Compound & Case & Method & Remark & RMS field spread σ_B of the whole In, Ga and H EPR hyperfine pattern about its center of gravity [mT] & Overall ESR hyperfine broadening from In, Ga and H nuclei (standard deviation σ, single dominant nucleus excluded) [mT] & Spin participation ratio (as a fraction of a cell of about 170 atoms) \\
\hline
low-density a-InGaZnO4 model with ρ = 4.75 g·cm⁻³ & O vacancy holding one H (charge 0; as H on metal; the missing O was bonded to 1 In and 3 Zn; nearest metals Zn at 1.8 Å, Zn at 1.9 Å, In at 2.1 Å, Zn at 2.3 Å and Zn at 3.4 Å) & HSE06 on r2SCAN geometries & not checked against measurements; a learned potential made the glass; this form is never the stable one in HSE06 & 10.4 & 6.9 & 0.040 \\